When the reaction Ru(EtCp)2 → C14H17Ru* + H* (by C-H scission; Ru(EtCp)2 = bis(ethylcyclopentadienyl)ruthenium) at a full inhibitor layer of butanethiol (bound by BuSH → C4H9S* + ½ H2; 6.1 per nm²), less one molecule per cell, on bare Cu(111) surface (lateral cell area: 1.48 nm²) is calculated with optB88-vdW//r²SCAN+rVV10 (remark: not checked against measurements), the reaction energy from the separated reactants to the adsorbed products is 1.04 eV.
We ran DFT-LDA on layered hexagonal AlN alloyed with La (8.33% of the cation sublattice), flat layers imposed (epitaxially strained to the (0001) plane of the wurtzite phase at -2% biaxial strain, single Al44La4N48 SQS) (remark: not checked against measurements) and found that its lattice constant a is 3.098 Å and its lattice parameter c is 5.092 Å.
We ran r²SCAN + spin-orbit coupling + Boltzmann transport with a constant mean free path on RuLuB2 (Pnma) (r2SCAN-relaxed structure, b < a < c) (remark: the same calculation in r2SCAN missed its lab check) and found that its low-field ordinary Hall constant at 295 K for a field applied along the a direction (positive if hole-like) is 2.83 ×10⁻¹⁰ m³/C, its ordinary Hall coefficient R0 at 295 K in a weak field parallel to b (negative for electron-like carriers) is 6.88 ×10⁻¹⁰ m³/C, its initial slope dρ_H/dB of the ordinary Hall resistivity at 295 K for B ∥ c (negative if electron-like) is 2.03 ×10⁻¹⁰ m³/C and its direction-averaged ordinary low-field Hall coefficient RH at 295 K (negative for electrons) is 3.91 ×10⁻¹⁰ m³/C.
When Br adatom on amorphous Al2O3 with 7.2 OH/nm² (adsorbate density 0.90 nm^-2) is calculated with rev-vdW-DF2//r²SCAN+rVV10 (remark: not checked against measurements; one small patch, and a learned potential made the glass; the surface is metastable, as it has a lower form), the E_slab+ads − E_slab − E_ads,free is -1.06 eV and the adsorption energy E_ads, with ½ E(Br2) as the adsorbate reference is 0.18 eV.
When the 3C polytype of SiC (F-43m) in which indium substitutes for 1.56% of the carbon atoms (7.6×10²⁰ dopants per cm³) (regularly spaced neutral dopants, constrained to the pristine r2SCAN cell, no SO coupling) is calculated with LAK on r²SCAN geometries (remark: not checked against measurements), the In character of the CBM is 2.4 % and the minority-spin CBM minus majority-spin CBM is 0.009 eV.
When Bi at the La position in A-lanthanum(III) oxide (using elemental reference phases for the atomic chemical potentials) is calculated with HSE06 hybrid DFT (remark: a hybrid suits this metal reservoir poorly; not checked against measurements), the energy of defect formation with the Fermi level at the gap centre is 6.05 eV, the q minimizing the formation energy E_f(q) at EF = Eg/2 above the VBM is 0.00 e, the charge-state 0 formation energy (EF at the VB maximum) is 6.05 eV, the charge-state -3 formation energy (EF at the VB maximum) is 18.14 eV and the charge-state -4 formation energy (EF at the VB maximum) is 22.38 eV.
When the aqueous cleavage of the Si-O bond of SiF3-OB(OH)2 (a cluster model of borosilicate glass) by acid hydrolysis with H3O⁺ (3 further explicit waters, etchant at 1 mol/L, associative path) is calculated with PBE0-D3(BJ)/SMD//B3LYP-D4 (remark: this method missed its lab check; in ωB97M-V/SMD it lies below a neighboring minimum, so is no barrier from that side; probably too high, as the hydronium must stay beside the bond), the ΔG‡ for H transfer via TS3 measured from the separated reactants at 25 °C is 55.8 kJ mol⁻¹.
When the gas-phase reaction Sn(OH) → Sn + OH is calculated with r²SCAN-D4//PBE0-D3(BJ) (remark: not checked against measurements; spin-orbit coupling is treated only roughly), the DH_298 (bond dissociation enthalpy) is 345.9 kJ mol⁻¹.
We ran DFT (PBEsol) on interstitial F in a stack of amorphous Al2O3 between Ru(0001) electrodes (2.2 Å from the electrode's outer plane at interface 1, 10.5×10¹³ per cm²) (remark: one site in one model; not checked against measurements) and found that its formation energy with EF at the electrode Fermi level, relative to F2 molecules is -3.39 eV.
When the reaction C2H5O* + H2 → EtOH + H* at a full inhibitor layer of ethanol (bound by EtOH + OH* → C2H5O* + H2O; 3.4 per nm²) on amorphous SiO2 with 4.1 OH per nm² (1.45 nm² cell, gas at 10 Pa) is calculated with transition-state theory on optB88-vdW//r²SCAN+rVV10 (remark: r2SCAN+rVV10 missed its lab check on layers' densities and losses; one patch of a glass that a learned potential made; the saddle covers only part of the step; the slab has a lower form), the base-10 logarithm of the per-site net rate in s⁻¹ at 150 °C, assuming no competing reactions is -23.5, the base-10 logarithm of the per-site net rate in s⁻¹ at 250 °C, assuming no competing reactions is -18.4, the base-10 logarithm of the per-site net rate in s⁻¹ at 350 °C, assuming no competing reactions is -15.0 and the base-10 logarithm of the per-site net rate in s⁻¹ at 450 °C, assuming no competing reactions is -12.6.
When *CH3C(CH3)NH → *CH3C(CH3)N + *H on the Co/Si-terminated CoSi(100) facet is calculated with r²SCAN+rVV10//rev-vdW-DF2 (remark: not checked against measurements; the slab's lower magnetic state isn't used), the reaction energy relative to isolated adsorbed species, without coadsorbate interactions is 0.20 eV.
We ran PBEsol on r²SCAN geometries on an added magnesium atom in amorphous SiOₓ at x = 1.5 (q = 0, ensemble mean over amorphous models, lowest-energy site in each) (remark: not checked against measurements; the glass is a bond-switching model; the glass settled further in some cells) and found that its formation energy with μ_Mg = E(bulk Mg) is 0.89 eV and its dissolution energy with respect to a free Mg atom is -0.82 eV.
When butanal adsorbed on Ru(0001), with a quarter layer of O in hcp hollows (2×2) (intact molecule, surface coverage 0.99 nm^-2) is calculated with vdW-DF2, the shortest bond length between an C atom of the adsorbate and an Ru atom of the surface is 2.23 Å.
We ran r²SCAN+rVV10 on the reaction O-H* + Ru(EtCp)(dmpd) → O-Ru(EtCp)* + Hdmpd (Ru(EtCp)(dmpd) = (2,4-dimethylpentadienyl)(ethylcyclopentadienyl)ruthenium) on amorphous HfO2 with 6.7 OH/nm² (lateral cell area: 1.19 nm²) (remark: not checked against measurements; one patch of a glass that a learned potential made) and found that its reaction energy from the separated reactants to the adsorbed products is -0.77 eV, its ΔE, separated reactants → separated products is 0.46 eV and its desorption energy E_des of the gas-phase product is 1.23 eV.
When thermal ALD of NiAl on Al/Ni-terminated NiAl(110) from Ni(Me-amd)2, then Al(N(CH3)2)3, then H2 (doses: 10 Pa for 2 s then 100 Pa for 10 s then 100 Pa for 10 s, with 5 s purges, Me-amd: N,N'-dimethylacetamidinate) is calculated with a mean-field microkinetic model on optB88-vdW//rev-vdW-DF2 (worse than guessing on published processes) (remark: this model missed its lab check; growth from the precursor alone may be false; the precursor already loosens a ligand as it lands; the model has no sink for the precursor's carbon, so any that stays limits growth; unlimited, CVD-like growth from an endless supply of gas, off the film's composition, with solid C favoured; not yet steady), the net Al gain per ALD cycle at a substrate temperature of 100 °C is 0.00 atoms/nm² and the net Ni gain per ALD cycle at a substrate temperature of 100 °C is 0.56 atoms/nm².
When the gas-phase dissociation BMe(OH) → BMe + OH is calculated with CCSD(T)//ωB97X-D3(BJ) (remark: not checked against measurements), the energy required to break the bond at T = 0 K is 5.05 eV.
When a Ga atom (bonded to 4 O at 1.81 to 1.86 Å) in amorphous InGaZnO4 of low density (4.75 g/cm³) (defect-free, quenched sample 4) is calculated with HSE06 on r²SCAN geometries (remark: such values missed their lab check; a learned potential made the glass), the ⁷¹Ga quadrupole coupling constant (C_Q) is 18.4 MHz.
When the gas-phase reaction Al(CH3CH(CH2)CH3)2Cl → AlH(CH3CH(CH2)CH3)Cl + CH3C(CH2)CH3 is calculated with rev-vdW-DF2//PBE0-D3(BJ) (remark: the same calculation in ωB97M-V missed its lab check on main-group barriers; the saddle lies below the separated products), the activation enthalpy of an individual reaction step at 298 K is 90.7 kJ mol⁻¹.
When MoI(ads) on O-precovered Mo(110) with an O areal density of 8.0 × 10^14 cm⁻² (simulation cell of 1.12 nm² in the surface plane) is calculated with optB88-vdW//rev-vdW-DF2 (remark: the same calculation in rev-vdW-DF2 missed its lab check on clean surfaces; the layer rearranges into a higher form than its reference, and a lower one may exist), the formation energy with Mo(s), HI(g) and H2(g) as reference states is -0.54 eV.
We ran r²SCAN+rVV10 on the reaction SiH2Cl2(g) → SiH2Cl* + Cl* (dissociative adsorption) at two bonded surface atoms (bare Ge and bare Ge) on H-covered Si(110) surface, apart from the reacting sites (1.25 nm² slab cell) and found that its Si–Ge distance for the bond formed in the reaction, in the product is 2.39 Å and its Cl–Ge distance for the bond formed in the reaction, in the product is 2.21 Å.
When the reaction Zn(CH3)2(g) → ZnCH3* + CH3* (dissociative adsorption; ZnCH3 goes to the Ga atom and CH3 to the As atom) at the two atoms of one dimer (bare Ga and bare As) on GaAs (001) (clean, c(4x4) alpha phase) (middle dimer of the dimer group, 1.28 nm² slab cell) is calculated with HSE06-D3(BJ)//r²SCAN+rVV10 (remark: not checked against measurements), the energy of adsorption before reaction, with negative values for bound states is -0.62 eV and the reaction energy ΔE, separated reactants → product is -1.30 eV.
When the reaction Ga* + F* + HCOOH(g) → Ga(HCOO)* + HF(g) at a top Ga atom (originally bonded to 5 F) on GaF3(01-12) at its fivefold site (2.01 nm² cell) is calculated with RPBE//r²SCAN+rVV10 (remark: not checked against measurements), the reaction energy of ligand uptake is -0.45 eV.
We ran PBE0-D3(BJ) on the gas-phase reaction GeH3F → GeH2 + HF and found that its modulus of the imaginary harmonic frequency of the transition structure is 1362 1/cm, its r‡(Ge···H), breaking is 1.633 Å, its r‡(Ge···F), breaking is 2.042 Å and its TS F-H bond distance (bond being made) is 1.255 Å.
When the reaction BH2* → BH* + H* on Rh(211) is calculated with r²SCAN+rVV10//rev-vdW-DF2 (remark: not checked against measurements; the slab's lower magnetic state isn't used), the reaction energy relative to isolated adsorbed species, without coadsorbate interactions is -0.53 eV.